When Ni on Si's site in 4H-SiC (space group P63mc) (on the hexagonal site of Si, net spin 2 μB at charge 0 and 3 μB at charge -1) is calculated with DD-r²SCAN (remark: from an extrapolated curve; such barriers missed their lab check, and real ones can be far lower), the classical activation energy for hole capture at charge -1, from the CC diagram is 0.51 eV.
We ran DD-r²SCAN on the Se(O) defect in monoclinic HfO₂ (O site type: 3 × Hf at mean 2.08 Å, spin polarization 0 μB at q = +2 and 1 μB at q = +1) (remark: it has rearranged away from the named sites; a lower electronic state was found; one charge is never the lowest (negative U); the host also self-traps holes; such barriers missed their lab check, and real ones can be far lower) and found that its classical activation energy for hole capture at charge +1, from the CC diagram is 0.17 eV and its Marcus barrier for hole capture in charge state +1 is 0.07 eV.
When the Pt(Si) defect in quartz (SiO₂) (space group P3₂21) (μ_tot(q = +1) = 1 μB, μ_tot(q = 0) = 2 μB) is calculated with HSE06 (remark: the spin is unsure; a lower electronic state was found; from an extrapolated curve; such barriers missed their lab check, and real ones can be far lower), the classical activation energy for hole capture at charge 0, from the CC diagram is 0.04 eV.
When the V(O)–V(O) complex in monoclinic Ga₂O₃ (3-fold Ga-coordinated O site (mean distance 1.87 Å) and 3-fold Ga-coordinated O site (mean distance 1.87 Å), total magnetic moment 1 μB for q = +1 and 0 μB for q = 0, metastable configuration for q = +1) is calculated with DD-r²SCAN (remark: one charge is never the lowest (negative U); such barriers missed their lab check, and real ones can be far lower), the ΔEb for electron capture, q = +1 (classical, from potential energy curves along the configuration coordinate) is 0.32 eV and the activation barrier for capture of an electron at charge +1, Marcus model is 0.34 eV.